Calculated properties

When CsYHgTe3 (space group Cmcm) (gap: own, wavelength: 2000, thickness: 500) is calculated with r²SCAN+rVV10 with independent particles and r²SCAN+rVV10's gap, at 2000 nm, the refractive index at 2000 nm (for photon energies below the direct gap) is 2.82 and the birefringence Δn at 2000 nm for a photon energy below the direct gap is 0.311.
When Li2HgSiTe4 (space group I-42m) (gap: HSE06, wavelength: 2000, thickness: 500) is calculated with r²SCAN+rVV10 with independent particles and HSE06's gap, at 2000 nm, the refractive index at 2000 nm (for photon energies below the direct gap) is 2.78 and the birefringence Δn at 2000 nm for a photon energy below the direct gap is 0.151.